{"formula": "freestanding (011)-oriented Hf0.5Zr0.5O2 thin film 8 cation layers thick, cut from the ferroelectric orthorhombic Pca2_1 phase", "case": "polar axis c, Hf and Zr in alternate planes, with 1 × (O added as a peroxide) on each face per 37 Å² cell, faces named by its polarization as cut", "xc": "r²SCAN on r²SCAN+rVV10 geometries", "remark": "not checked against measurements", "polymorph energy of the bulk from which the slab was cut, measured from the monoclinic (P21/c) bulk [meV per cation]": 54.6}